DFT results

When ScAl5N6 (#115) is calculated with GGA-PBEsol, the compression modulus is 190 GPa. We ran HSE on NaSc2NbO6 (#146) and found that its compression modulus is 137 GPa.